r2SCAN+rVV10 gives the band of the antisymmetric deformation of CH3 bonded to C (2 modes per cell) at the reacting site after the step Si-H* + Si(nPr)(OMe)3 → Si-Si(nPr)(OMe)2* + MeOH on Si(100)-(2×1), with one H on each dimer atom (1.2 nm² cell) (remark: not checked against measurements; this method's intensities are noisy on Si and Ge, and weak ones by twofold or more; the product may have lower forms) an out-of-plane IR intensity per cell of 4.4 km/mol.

DFT-PBEsol predicts that the band of the O-H stretch of OH bonded to Si (2 modes per cell) at the reacting site before the step O-H* + GaMe3 → O-GaMe2* + CH4 on hydroxylated α-cristobalite SiO2(101) (single silanols, 4.9 OH/nm²) (lateral cell size 1.6 nm²) (remark: not checked against measurements) has an out-of-plane IR intensity per cell of 3.4 km/mol.